First-principles data

Q: What does r2SCAN, of the electrons alone, at long wavelengths give for Sc₂C₃N₆ (space group No. 193)?
A: The n is 2.047 and the double refraction is 0.845.

Q: What does r2SCAN+rVV10 give for LaKSiS₄ (space group No. 4)?
A: The density is 3.12 g cm⁻³, the E_hull (compound itself excluded from the hull) is -41 meV per atom and the atomization energy per atom is 4.89 eV atom⁻¹.
In the lab, LaKSiS4 (monoclinic) shows a density of 3.127 g/cm³ (single crystal, from X-ray cell).

Q: What does PBEsol, from the optical spectrum give for CsPd2P2 (space group I4/mmm) (wavelength: 633, thickness: 10)?
A: The ω_p,intra is 4.78 eV.

Task: estimate the r2SCAN result for Ga₄SrO₇ (space group No. 15).
Answer: electron density-of-states effective mass 0.37 m_0, effective electron mass m_n* in the direction of lowest mass 0.36 m_0, effective electron mass m_n* in the direction of largest mass 0.39 m_0, energy separation to the next conduction band at the CBM 2.86 eV, m*_DOS,h 6.86 m_0 and minimum eigenvalue of the hole effective-mass tensor 0.97 m_0